r2SCAN gives the niobium chromium carbide Nb2Cr4C3 (P-3m1) (treated as non-magnetic) a heat of formation of -0.01 eV per atom. r2SCAN+rVV10 predicts that the silver mercury indium selenide AgHg2InSe4 (I-42m) has an average volume per atom of 28.3 Å^3/atom. r2SCAN+rVV10 predicts that the titanium tungsten sulfide TiWS4 (Cm) (remark: the magnetic order is undecided) has a highest magnetic moment on any atom of 0.34 Bohr magnetons, a magnetic polarization J of 0.01 T, a modulus of the electron spin polarization P(EF) of 30 % and an energy of the lowest non-ferromagnetic order relative to the ferromagnetic state of 0.0 meV per magnetic atom. DD-r2SCANH with spin-orbit coupling gives the cesium rubidium telluride CsRb5Te3 (Pnma) a DD-r2SCANH minimum direct gap minus fundamental gap of 0.00 eV.